With TASK on r²SCAN geometries, we obtain for GaAs (space group F-43m) doped with 6.9×10²⁰ cm⁻³ Sn occupying 3.12% of the Ga sublattice (periodic array of neutral dopants, at the undoped r2SCAN lattice, no spin-orbit coupling) (remark: not checked against measurements) a number of free electrons per dopant atom of 1. Calculations on GaN:Te (P6₃mc) with [Te] = 6.1×10²⁰ cm⁻³ (1.39% of N sites) (periodic array of neutral dopants, at the undoped r2SCAN lattice, no spin-orbit coupling) with TASK on r²SCAN geometries (remark: not checked against measurements) yield a number of free electrons per dopant atom of 1. Calculations on ZnO:Sb (P6₃mc) with [Sb] = 5.9×10²⁰ cm⁻³ (1.39% of Zn sites) (periodic array of neutral dopants, at the undoped r2SCAN lattice, site symmetry 3m, no spin-orbit coupling) with DFT-r2SCAN (remark: not checked against measurements; another form is close in energy, and other methods may prefer it; one dopant per cell can't show mixed charge states) yield a number of free electrons per dopant atom of 1. With LAK on r²SCAN geometries, we obtain for SnO2 (P42/mnm) doped on the Sn site at an atomic ratio Sb/(Sb+Sn) of 6.25% (1.7×10²¹ cm⁻³) (periodic array of neutral dopants, at the undoped r2SCAN lattice, no spin-orbit coupling) (remark: not checked against measurements) a number of free electrons per dopant atom of 1. Calculations on 7.6×10²⁰ cm⁻³ As-doped SiC (polytype 3C, F-43m, C-site dopant fraction 1.56%) (periodic array of neutral dopants, at the undoped r2SCAN lattice, no spin-orbit coupling) with DFT-r2SCAN (remark: not checked against measurements) yield a number of free electrons per dopant atom of 1. With DFT-r2SCAN, we obtain for InGaZnO4 (space group R3m) doped with 1.4×10²¹ cm⁻³ Nb on 11.1% of the Ga sites (crystal with Ga and Zn in separate layers, periodic array of neutral dopants, at the undoped r2SCAN lattice, site symmetry m, no spin-orbit coupling) (remark: not checked against measurements; another form is close in energy, and other methods may prefer it; one dopant per cell can't show mixed charge states) a number of free electrons per dopant atom of 1. With HSE06 on r²SCAN geometries, we obtain for silicon (space group Fd-3m) with a substitutional tellurium concentration of 1.5×10²¹ atoms/cm³ (3.12 at.%) (periodic array of neutral dopants, at the undoped r2SCAN lattice, no spin-orbit coupling) (remark: not checked against measurements) a number of free electrons per dopant atom of 2 and a calculated undoped host band gap of 1.142 eV. Calculations on bulk ZnO (P63mc) in which fluorine occupies 2.78% of the oxygen positions (impurity density 1.2×10²¹ cm⁻³) (periodic array of neutral dopants, at the undoped r2SCAN lattice, no spin-orbit coupling) with TASK on r²SCAN geometries (remark: not checked against measurements) yield a number of free electrons per dopant atom of 1. With LAK on r²SCAN geometries, we obtain for SnO2 (P42/mnm) with Cl on 1.04% of the O sites (5.7×10²⁰ cm⁻³) (periodic array of neutral dopants, at the undoped r2SCAN lattice, site symmetry mm2, no spin-orbit coupling) (remark: not checked against measurements; another form is close in energy, and other methods may prefer it) a number of free electrons per dopant atom of 1. With TASK on r²SCAN geometries, we obtain for 7.6×10²⁰ cm⁻³ Bi-doped SiC (polytype 3C, F-43m, C-site dopant fraction 1.56%) (periodic array of neutral dopants, at the undoped r2SCAN lattice, no spin-orbit coupling) (remark: not checked against measurements) a number of free electrons per dopant atom of 1. With LAK on r²SCAN geometries, we obtain for GaN:S (P6₃mc) with [S] = 6.1×10²⁰ cm⁻³ (1.39% of N sites) (periodic array of neutral dopants, at the undoped r2SCAN lattice, no spin-orbit coupling) (remark: not checked against measurements) a number of free electrons per dopant atom of 1. Calculations on InGaZnO4 (space group R3m) doped with 3.1×10²¹ cm⁻³ Sn on 25% of the Ga sites (crystal with Ga and Zn in separate layers, periodic array of neutral dopants, at the undoped r2SCAN lattice, no spin-orbit coupling) with HSE06 on r²SCAN geometries (remark: not checked against measurements) yield a number of free electrons per dopant atom of 1 and a calculated undoped host band gap of 2.996 eV. Calculations on SiGe (space group F-43m) doped with 2.2×10²⁰ cm⁻³ Sb occupying 0.926% of the Si sublattice (ordered alloy, periodic array of neutral dopants, at the undoped r2SCAN lattice, no spin-orbit coupling) with TASK on r²SCAN geometries (remark: not checked against measurements) yield a number of free electrons per dopant atom of 1. With LAK on r²SCAN geometries, we obtain for In2O3 (Ia-3) with F on 4.17% of the O sites (1.9×10²¹ cm⁻³) (periodic array of neutral dopants, at the undoped r2SCAN lattice, no spin-orbit coupling) (remark: not checked against measurements) a number of free electrons per dopant atom of 1. Calculations on InGaZnO4 (space group R3m) doped with 3.1×10²¹ cm⁻³ W on 25% of the Ga sites (crystal with Ga and Zn in separate layers, periodic array of neutral dopants, at the undoped r2SCAN lattice, site symmetry m, no spin-orbit coupling) with HSE06 on r²SCAN geometries (remark: not checked against measurements; another form is close in energy, and other methods may prefer it; one dopant per cell can't show mixed charge states; dopant states pin the Fermi level, so the carrier count is an estimate) yield a number of free electrons per dopant atom of 0.12. With DFT-r2SCAN, we obtain for bulk ZnO (P63mc) in which hydrogen occupies 2.78% of the oxygen positions (impurity density 1.2×10²¹ cm⁻³) (periodic array of neutral dopants, at the undoped r2SCAN lattice, site symmetry 3m, no spin-orbit coupling) (remark: not checked against measurements; another form is close in energy, and other methods may prefer it) a number of free electrons per dopant atom of 1. Calculations on bulk GaN (P63mc) in which tin occupies 6.25% of the gallium positions (impurity density 2.7×10²¹ cm⁻³) (periodic array of neutral dopants, at the undoped r2SCAN lattice, no spin-orbit coupling) with DFT-r2SCAN (remark: not checked against measurements) yield a number of free electrons per dopant atom of 1. With HSE06 on r²SCAN geometries, we obtain for 3C-SiC (F-43m) with P on 1.56% of the C sites (7.6×10²⁰ cm⁻³) (periodic array of neutral dopants, at the undoped r2SCAN lattice, no spin-orbit coupling) (remark: not checked against measurements) a number of free electrons per dopant atom of 1 and a calculated undoped host band gap of 2.223 eV. Calculations on H-doped SnO2 (P42/mnm, 1.04% of O sites substituted, 5.7×10²⁰ cm⁻³) (periodic array of neutral dopants, at the undoped r2SCAN lattice, no spin-orbit coupling) with LAK on r²SCAN geometries (remark: not checked against measurements) yield a number of free electrons per dopant atom of 1. With HSE06 on r²SCAN geometries, we obtain for N-doped 4H-SiC (P6₃mc, 1.3×10²¹ cm⁻³, 2.78% of C sites substituted) (periodic array of neutral dopants, site beside 4 Si (hexagonal), at the undoped r2SCAN lattice, site symmetry 3m, no spin-orbit coupling) (remark: not checked against measurements; another form is close in energy, and other methods may prefer it) a number of free electrons per dopant atom of 1. With DFT-r2SCAN, we obtain for ZnO (P63mc) with F on 2.08% of the O sites (8.8×10²⁰ cm⁻³) (periodic array of neutral dopants, at the undoped r2SCAN lattice, no spin-orbit coupling) (remark: not checked against measurements) a number of free electrons per dopant atom of 1. With TASK on r²SCAN geometries, we obtain for ZnO (P63mc) with Ta on 2.08% of the Zn sites (8.8×10²⁰ cm⁻³) (periodic array of neutral dopants, at the undoped r2SCAN lattice, site symmetry 3m, no spin-orbit coupling) (remark: not checked against measurements; one dopant per cell can't show mixed charge states) a number of free electrons per dopant atom of 1. With DFT-r2SCAN, we obtain for monoclinic β-Ga2O3 (C2/m) with 1.67% of the Ga atoms replaced by W (6.3×10²⁰ cm⁻³) (periodic array of neutral dopants, site beside 6 O, at the undoped r2SCAN lattice, site symmetry m, no spin-orbit coupling) (remark: not checked against measurements; one dopant per cell can't show mixed charge states; dopant states pin the Fermi level, so the carrier count is an estimate) a number of free electrons per dopant atom of 0.24. With TASK on r²SCAN geometries, we obtain for ZnO:Ge (P6₃mc) with [Ge] = 5.9×10²⁰ cm⁻³ (1.39% of Zn sites) (periodic array of neutral dopants, at the undoped r2SCAN lattice, no spin-orbit coupling) (remark: not checked against measurements) a number of free electrons per dopant atom of 2.